DFT results

crystal  space group  system  functional  result
rhombohedral GaS (gallium(II) sulfide)  R-3m, rhombohedral  freestanding sheet, 3L  r2SCAN+D3(BJ)  average nearest-neighbour interatomic distance 2.329 Å; vertical distance between the top and bottom atoms 20.09 Å; average spacing between adjacent layers 7.759 Å
rutile germania (100)  P4_2/mnm, tetragonal  t_film = 20.1 Å  DFT (PBE)  average nearest-neighbour interatomic distance 1.886 Å; film thickness t from the outermost nuclear positions 19.90 Å; shortest interatomic distance d_min 1.836 Å
tungstenite (tungsten disulfide)  P6_3/mmc, hexagonal  freestanding sheet, 5L  r2SCAN+rVV10  average nearest-neighbour interatomic distance 2.408 Å; vertical distance between the top and bottom atoms 28.10 Å; average spacing between adjacent layers 6.242 Å
monoclinic PtCu (100)  C2/m, monoclinic  t_film = 14.6 Å  DFT (r2SCAN)  average nearest-neighbour interatomic distance 2.573 Å; film thickness t from the outermost nuclear positions 13.19 Å; shortest interatomic distance d_min 2.521 Å